r2SCAN with HSE06 band edges run on triclinic GaPSeS3 [No. 1], Se antisite on the S site, Wyck. 1a, frac. coords. 0.15 0.09 0.74, most defect-favoring growth limit (remark: further charges may be stable) finished: formation energy with Fermi level in mid gap = 0.03 eV
r2SCAN+rVV10 with HSE06 band edges run on monoclinic Cu3Ga3Te4Se2 [No. 5], Se monovacancy, Wyck. 2a, frac. coords. 0 0.25 0, most defect-favoring growth limit (remark: further charges may be stable) finished: formation energy with Fermi level in mid gap = 1.89 eV